{"formula": "(110)-oriented cubic Pd₂AgSn surface", "sg": "Fm3̄m, no. 225", "case": "d_slab = 6.8 Å", "xc": "LDA", "work function Φ [eV]": 4.99}
{"formula": "rhombohedral Sb₃Te₂", "sg": "R3̄m, no. 166", "xc": "vdW-DF-C09", "electronic density of states near the Fermi level (within about 0.2 eV) [states/eV per atom]": 0.543}
{"formula": "tetragonal FeNi₅P", "sg": "P4/mmm, no. 123", "xc": "mBEEF", "total magnetic moment per atom [μ_B/atom]": 0.72}
{"formula": "(010)-oriented orthorhombic MgIn₃Sn₂ surface", "sg": "Cmmm, no. 65", "case": "d_slab = 14.3 Å", "xc": "r2SCAN", "average nearest-neighbor distance [angstrom]": 3.166, "height difference between the highest and lowest nuclei in the film [angstrom]": 11.92, "minimum nearest-neighbour distance [angstrom]": 3.075}
{"formula": "M-type gadolinium tantalate", "case": "F_{O} (4-fold site), 6.25% F-doped", "xc": "DSH", "remark": "doubtful: the run may have ended in a false, metastable or unconverged electronic or spin state", "total spin moment m_s of the cell [Bohr magnetons]": 27}
{"formula": "tetragonal LaYP₂", "sg": "P4/mmm, no. 123", "case": "Va_{La}⁰, 32-atom supercell, referenced to the pure elements", "xc": "N12", "remark": "doubtful: it includes the strain energy of another functional's geometry", "defect formation enthalpy ΔH_f [eV]": 7.30}
{"formula": "orthorhombic La₂CuNiRu₂Ge₄", "sg": "C222, no. 21", "xc": "r2SCAN", "bulk elastic modulus [GPa]": 112}
{"formula": "Sc2InS", "sg": "R-3m", "case": "(11-20) surface, 7.1 Å film", "xc": "r2SCAN", "work function Φ [eV]": 3.16}